Crystal  Symmetry  Theory  Result
trigonal F6Li2Zr  -  GGA-PBE  density 3.49 g/cm3; energy relative to competing phases -18 meV per atom; energy of cohesion 5.24 eV per atom
LaNb3O6  R32, #155  G₀W₀@r2SCAN  calculated minimum direct gap minus fundamental gap from G0W0, excluding exciton binding 0.61 eV
NaWF7  R3m  GGA-PBE  E_form -2.73 eV per atom
Co15Ni2Y2  R-3m, #166  r²SCAN  E_form -0.08 eV per atom